W₃MoSe₇Te (space group No. 6) was studied in LDA, where its calculated largest gap near E_F equals 0.811 eV and its calculated gap between the highest occupied and lowest unoccupied levels equals 0.811 eV.
A neutral N vacancy (site 4 of 4) in Sc6AlN7 (space group C2/m) (42-atom cell) was studied in r2SCAN, where its calculated largest gap near E_F equals 0.692 eV and its calculated gap between the highest occupied and lowest unoccupied levels equals 0.000 eV.
Within HSE06, a Cl substitutional on O (3-fold site) in Na₂BiSbO₄ (space group No. 5) (1 in every 16 substituted) is found to have a calculated largest gap near E_F of 1.982 eV and a calculated gap between the highest occupied and lowest unoccupied levels of 0.000 eV.
P substituting for O (3-fold site) in La2PbSnO6 (space group R3) (1 in 24) was studied in B3LYP, where its calculated largest gap near E_F equals 2.100 eV, its calculated gap between the highest occupied and lowest unoccupied levels equals 1.731 eV, its total magnetization of the cell equals 1 μB and its maximum atom-resolved spin moment equals 0.250 μB.
Within WC, a neutral Zn antisite on the Cd site in MgCd₆ZnSe₈ (space group No. 119) (cell size N_atoms = 32) is found to have a calculated largest gap near E_F of 0.801 eV and a calculated gap between the highest occupied and lowest unoccupied levels of 0.801 eV.
Within r²SCAN+rVV10, a Pb substitutional on Bi (5-fold site) in BiAt (space group No. 12) (1 in every 12 substituted) (remark: doubtful: the moment doesn't fit the electron count, so bands are partly filled on this k-mesh) is found to have a calculated largest gap near E_F of 0.268 eV and a calculated gap between the highest occupied and lowest unoccupied levels of 0.000 eV.
A Br substitutional on Cl in Ba₄SbTe₂Cl (space group No. 139) (1 in every 5 substituted) was studied in HISS, where its calculated largest gap near E_F equals 1.347 eV and its calculated gap between the highest occupied and lowest unoccupied levels equals 1.347 eV.
In2Al3PAs4 (space group P1) was studied in AM05, where its calculated largest gap near E_F equals 1.048 eV and its calculated gap between the highest occupied and lowest unoccupied levels equals 1.048 eV.
WMo₂S₃Se₃ (space group No. 156) was studied in r²SCAN+D3(BJ)-ATM, where its calculated largest gap near E_F equals 0.898 eV and its calculated gap between the highest occupied and lowest unoccupied levels equals 0.898 eV.
Within TM, a neutral Na vacancy (site 2 of 2) in Na₂InBiI₆ (space group No. 146) (cell size N_atoms = 40) is found to have a calculated largest gap near E_F of 1.382 eV and a calculated gap between the highest occupied and lowest unoccupied levels of 0.000 eV.
Within vdW-DF-cx, a neutral H interstitial in AgPbSeF (space group No. 129) (cell size N_atoms = 32) is found to have a calculated largest gap near E_F of 1.127 eV and a calculated gap between the highest occupied and lowest unoccupied levels of 0.000 eV.
ScInO₃ (space group No. 146) was studied in WC, where its calculated largest gap near E_F equals 3.064 eV and its calculated gap between the highest occupied and lowest unoccupied levels equals 3.064 eV.
Within DD-RSH-CAM, a neutral Se vacancy (next to 3 Mo) in WMo₃S₄Se₄ (space group No. 187) (cell size N_atoms = 36) is found to have a calculated largest gap near E_F of 0.812 eV and a calculated gap between the highest occupied and lowest unoccupied levels of 0.812 eV.
Within DD-PBE0, a Cu substitutional on Ag in AgZnGaS₃ (space group No. 8) (1 in every 6 substituted) is found to have a calculated largest gap near E_F of 1.931 eV and a calculated gap between the highest occupied and lowest unoccupied levels of 1.931 eV.
Within r2SCAN, a F substitutional on N (next to 1 C) in CuC₂N₃ (space group No. 63) (4.17% F-doped) is found to have a calculated largest gap near E_F of 2.276 eV and a calculated gap between the highest occupied and lowest unoccupied levels of 2.276 eV.
Within AM05, Cd substituting for In (site 2 of 2) in KScIn2Br6 (space group R3) (1 in 6) (remark: doubtful: the moment doesn't fit the electron count, so bands are partly filled on this k-mesh) is found to have a calculated largest gap near E_F of 1.296 eV and a calculated gap between the highest occupied and lowest unoccupied levels of 0.000 eV.
Within r²SCANh, an As substitutional on P (site 3 of 4) in PtSi₄P₄ (space group No. 1) (6.25% As-doped) (remark: doubtful: the cell isn't fully relaxed) is found to have a calculated largest gap near E_F of 0.489 eV and a calculated gap between the highest occupied and lowest unoccupied levels of 0.489 eV.
Within HSE06, Ge substituting for Cu (site 1 of 2) in kesterite Cu2ZnSnSe4 (space group I-4) (1 in 8) is found to have a calculated largest gap near E_F of 0.264 eV and a calculated gap between the highest occupied and lowest unoccupied levels of 0.000 eV. Experiment gives undoped Cu2ZnSnSe4 (I-4) a band gap of 1.0 eV (direct).
An Ag substitutional on Zn (site 4 of 6) in MgZn₃S₂Se₂ (space group No. 156) (1 in every 18 substituted) was studied in optPBE-vdW, where its calculated largest gap near E_F equals 1.062 eV and its calculated gap between the highest occupied and lowest unoccupied levels equals 0.000 eV.
Within HSE06, an As substitutional on O (2-fold site) in CoVO₄ (space group No. 63) (1 in every 24 substituted) is found to have a calculated largest gap near E_F of 2.369 eV, a calculated gap between the highest occupied and lowest unoccupied levels of 2.369 eV, a total magnetization of the cell of 9 μB and a maximum atom-resolved spin moment of 2.604 μB.
MgVO₃ (space group No. 63) was studied in HSE06, where its calculated largest gap near E_F equals 4.037 eV, its calculated gap between the highest occupied and lowest unoccupied levels equals 4.037 eV and its maximum atom-resolved spin moment equals 0.784 μB.
3R-LaCuO₂ was studied in HSE06, where its calculated largest gap near E_F equals 3.969 eV and its calculated gap between the highest occupied and lowest unoccupied levels equals 3.969 eV.
Cd₃Ga₂GeO₈ (space group No. 8) was studied in RS-DDH, where its calculated largest gap near E_F equals 2.489 eV and its calculated gap between the highest occupied and lowest unoccupied levels equals 2.489 eV.
Within HSE06, Al6As5Sb (space group Pmm2) is found to have a calculated largest gap near E_F of 1.512 eV and a calculated gap between the highest occupied and lowest unoccupied levels of 1.512 eV.